{"formula": "Ti6MnCu", "sg": "I4/mmm", "xc": "r2SCAN", "3d-projected local density of states at the Fermi level per eV per titanium atom": 0.89, "3d-projected local density of states at the Fermi level per eV per manganese atom": 0.31, "3d-projected local density of states at the Fermi level per eV per copper atom": 0.11}
{"formula": "Sr2Pt2Ge", "sg": "C2/c", "xc": "r2SCAN", "4d-projected local density of states at the Fermi level per eV per strontium atom": 0.36, "5d-projected local density of states at the Fermi level per eV per platinum atom": 0.26, "4s-projected local density of states at the Fermi level per eV per germanium atom": 0.030, "4p-projected local density of states at the Fermi level per eV per germanium atom": 0.66}
{"formula": "TaFeCoNi", "sg": "No. 47", "xc": "r2SCAN", "5d-projected local density of states at the Fermi level per eV per tantalum atom": 0.19, "3d-projected local density of states at the Fermi level per eV per iron atom": 0.54, "3d-projected local density of states at the Fermi level per eV per cobalt atom": 0.27, "3d-projected local density of states at the Fermi level per eV per nickel atom": 0.18}
{"formula": "Y3RhZn2", "sg": "Cmmm", "xc": "r2SCAN", "4d-projected local density of states at the Fermi level per eV per yttrium atom": 0.66, "4d-projected local density of states at the Fermi level per eV per rhodium atom": 0.33, "3d-projected local density of states at the Fermi level per eV per zinc atom": 0.012}
{"formula": "La2GeTe", "sg": "No. 166", "xc": "r2SCAN+rVV10", "5d-projected local density of states at the Fermi level per eV per lanthanum atom": 0.069, "4f-projected local density of states at the Fermi level per eV per lanthanum atom": 0.018, "4s-projected local density of states at the Fermi level per eV per germanium atom": 0.00, "4p-projected local density of states at the Fermi level per eV per germanium atom": 0.12, "5s-projected local density of states at the Fermi level per eV per tellurium atom": 0.00, "5p-projected local density of states at the Fermi level per eV per tellurium atom": 0.037}
{"formula": "YPd6Ge4", "sg": "No. 187", "xc": "r2SCAN", "4d-projected local density of states at the Fermi level per eV per yttrium atom": 0.75, "4d-projected local density of states at the Fermi level per eV per palladium atom": 0.24, "4s-projected local density of states at the Fermi level per eV per germanium atom": 0.042, "4p-projected local density of states at the Fermi level per eV per germanium atom": 0.39}
{"formula": "Sr2NiIr3As4", "sg": "No. 115", "xc": "r2SCAN", "4d-projected local density of states at the Fermi level per eV per strontium atom": 0.32, "3d-projected local density of states at the Fermi level per eV per nickel atom": 0.90, "5d-projected local density of states at the Fermi level per eV per iridium atom": 0.63, "4s-projected local density of states at the Fermi level per eV per arsenic atom": 0.027, "4p-projected local density of states at the Fermi level per eV per arsenic atom": 0.34}
{"formula": "BaPd6Ga4", "sg": "P-6m2", "xc": "r2SCAN", "5d-projected local density of states at the Fermi level per eV per barium atom": 0.54, "4d-projected local density of states at the Fermi level per eV per palladium atom": 0.25, "4s-projected local density of states at the Fermi level per eV per gallium atom": 0.075, "4p-projected local density of states at the Fermi level per eV per gallium atom": 0.44}
{"formula": "Sc2ZrPd4Si4", "sg": "No. 71", "xc": "r2SCAN", "3d-projected local density of states at the Fermi level per eV per scandium atom": 0.75, "4d-projected local density of states at the Fermi level per eV per zirconium atom": 1.34, "4d-projected local density of states at the Fermi level per eV per palladium atom": 0.37, "3p-projected local density of states at the Fermi level per eV per silicon atom": 0.43}
{"formula": "Mg3Pd2As2", "sg": "Pbcm", "xc": "r2SCAN", "4d-projected local density of states at the Fermi level per eV per palladium atom": 0.14, "4s-projected local density of states at the Fermi level per eV per arsenic atom": 0.015, "4p-projected local density of states at the Fermi level per eV per arsenic atom": 0.24}
{"formula": "Mg5Rh6Sb", "sg": "No. 71", "xc": "r2SCAN", "4d-projected local density of states at the Fermi level per eV per rhodium atom": 0.41, "5s-projected local density of states at the Fermi level per eV per antimony atom": 0.025, "5p-projected local density of states at the Fermi level per eV per antimony atom": 0.21}
{"formula": "Fe3Ir", "sg": "No. 71", "xc": "r2SCAN", "3d-projected local density of states at the Fermi level per eV per iron atom": 0.32, "5d-projected local density of states at the Fermi level per eV per iridium atom": 0.33}
{"formula": "VCoAl2", "sg": "No. 123", "xc": "r2SCAN", "3d-projected local density of states at the Fermi level per eV per vanadium atom": 0.83, "3d-projected local density of states at the Fermi level per eV per cobalt atom": 0.42, "3p-projected local density of states at the Fermi level per eV per aluminum atom": 0.099}
{"formula": "LaSn2Te4", "sg": "No. 63", "xc": "r2SCAN+rVV10", "5d-projected local density of states at the Fermi level per eV per lanthanum atom": 0.27, "4f-projected local density of states at the Fermi level per eV per lanthanum atom": 0.094, "5s-projected local density of states at the Fermi level per eV per tin atom": 0.32, "5p-projected local density of states at the Fermi level per eV per tin atom": 0.13, "5s-projected local density of states at the Fermi level per eV per tellurium atom": 0.012, "5p-projected local density of states at the Fermi level per eV per tellurium atom": 0.47}
{"formula": "CoNiRh4", "sg": "No. 12", "xc": "r2SCAN", "3d-projected local density of states at the Fermi level per eV per cobalt atom": 1.01, "3d-projected local density of states at the Fermi level per eV per nickel atom": 0.88, "4d-projected local density of states at the Fermi level per eV per rhodium atom": 1.35}
{"formula": "CaZn2Ge2", "sg": "No. 12", "xc": "r2SCAN", "3d-projected local density of states at the Fermi level per eV per calcium atom": 0.086, "3d-projected local density of states at the Fermi level per eV per zinc atom": 0.006, "4s-projected local density of states at the Fermi level per eV per germanium atom": 0.034, "4p-projected local density of states at the Fermi level per eV per germanium atom": 0.12}
{"formula": "Fe4Ni4Rh5", "sg": "No. 87", "xc": "r2SCAN", "3d-projected local density of states at the Fermi level per eV per iron atom": 0.39, "3d-projected local density of states at the Fermi level per eV per nickel atom": 0.65, "4d-projected local density of states at the Fermi level per eV per rhodium atom": 0.61}
{"formula": "NaPtTeO6", "sg": "No. 163", "xc": "r2SCAN", "5d-projected local density of states at the Fermi level per eV per platinum atom": 1.34, "5s-projected local density of states at the Fermi level per eV per tellurium atom": 0.011, "5p-projected local density of states at the Fermi level per eV per tellurium atom": 0.035, "2p-projected local density of states at the Fermi level per eV per oxygen atom": 0.45}
{"formula": "YScFe4", "sg": "No. 216", "xc": "r2SCAN", "4d-projected local density of states at the Fermi level per eV per yttrium atom": 0.69, "3d-projected local density of states at the Fermi level per eV per scandium atom": 1.05, "3d-projected local density of states at the Fermi level per eV per iron atom": 0.81}
{"formula": "Ba5Mg4Ag", "sg": "No. 123", "xc": "r2SCAN", "5d-projected local density of states at the Fermi level per eV per barium atom": 1.18, "4d-projected local density of states at the Fermi level per eV per silver atom": 0.032}
{"formula": "Mg3Ni4Ga2", "sg": "No. 12", "xc": "r2SCAN", "3d-projected local density of states at the Fermi level per eV per nickel atom": 0.53, "4s-projected local density of states at the Fermi level per eV per gallium atom": 0.061, "4p-projected local density of states at the Fermi level per eV per gallium atom": 0.57}
{"formula": "La2Ni5Cu12", "sg": "No. 166", "xc": "r2SCAN", "5d-projected local density of states at the Fermi level per eV per lanthanum atom": 0.53, "4f-projected local density of states at the Fermi level per eV per lanthanum atom": 0.059, "3d-projected local density of states at the Fermi level per eV per nickel atom": 0.65, "3d-projected local density of states at the Fermi level per eV per copper atom": 0.097}
{"formula": "MgWPt6", "sg": "No. 225", "xc": "r2SCAN", "5d-projected local density of states at the Fermi level per eV per tungsten atom": 2.05, "5d-projected local density of states at the Fermi level per eV per platinum atom": 0.49}
{"formula": "full-Heusler LiRhGa2", "xc": "r2SCAN", "4d-projected local density of states at the Fermi level per eV per rhodium atom": 0.50, "4s-projected local density of states at the Fermi level per eV per gallium atom": 0.055, "4p-projected local density of states at the Fermi level per eV per gallium atom": 0.34}
{"formula": "IrPdSb6", "sg": "No. 12", "xc": "r2SCAN+rVV10", "5d-projected local density of states at the Fermi level per eV per iridium atom": 0.45, "4d-projected local density of states at the Fermi level per eV per palladium atom": 0.44, "5s-projected local density of states at the Fermi level per eV per antimony atom": 0.093, "5p-projected local density of states at the Fermi level per eV per antimony atom": 0.28}
{"formula": "Ba6In2N", "sg": "Fm-3m", "xc": "r2SCAN", "5d-projected local density of states at the Fermi level per eV per barium atom": 0.49, "5s-projected local density of states at the Fermi level per eV per indium atom": 0.019, "5p-projected local density of states at the Fermi level per eV per indium atom": 1.20, "2p-projected local density of states at the Fermi level per eV per nitrogen atom": 0.055}
{"formula": "Zn2AuTe3", "sg": "No. 9", "xc": "r2SCAN+rVV10", "3d-projected local density of states at the Fermi level per eV per zinc atom": 0.017, "5d-projected local density of states at the Fermi level per eV per gold atom": 0.38, "5s-projected local density of states at the Fermi level per eV per tellurium atom": 0.007, "5p-projected local density of states at the Fermi level per eV per tellurium atom": 0.58}
{"formula": "YPd2Bi", "sg": "No. 59", "xc": "r2SCAN", "4d-projected local density of states at the Fermi level per eV per yttrium atom": 0.30, "4d-projected local density of states at the Fermi level per eV per palladium atom": 0.078, "6s-projected local density of states at the Fermi level per eV per bismuth atom": 0.023, "6p-projected local density of states at the Fermi level per eV per bismuth atom": 0.10}
{"formula": "Ag2OF", "sg": "No. 74", "xc": "r2SCAN", "4d-projected local density of states at the Fermi level per eV per silver atom": 0.065, "2p-projected local density of states at the Fermi level per eV per oxygen atom": 0.10, "2p-projected local density of states at the Fermi level per eV per fluorine atom": 0.018}
{"formula": "Tl3Cr2HfSe6", "sg": "No. 12", "xc": "r2SCAN", "6s-projected local density of states at the Fermi level per eV per thallium atom": 0.025, "6p-projected local density of states at the Fermi level per eV per thallium atom": 0.37, "3d-projected local density of states at the Fermi level per eV per chromium atom": 0.32, "5d-projected local density of states at the Fermi level per eV per hafnium atom": 0.087, "4p-projected local density of states at the Fermi level per eV per selenium atom": 0.046}
{"formula": "YNiO3", "sg": "R-3c", "xc": "r2SCAN+U", "4d-projected local density of states at the Fermi level per eV per yttrium atom": 0.011, "3d-projected local density of states at the Fermi level per eV per nickel atom": 0.17, "2p-projected local density of states at the Fermi level per eV per oxygen atom": 0.12}
{"formula": "SrRhGe2", "sg": "No. 63", "xc": "r2SCAN", "4d-projected local density of states at the Fermi level per eV per strontium atom": 0.36, "4d-projected local density of states at the Fermi level per eV per rhodium atom": 0.48, "4s-projected local density of states at the Fermi level per eV per germanium atom": 0.046, "4p-projected local density of states at the Fermi level per eV per germanium atom": 0.39}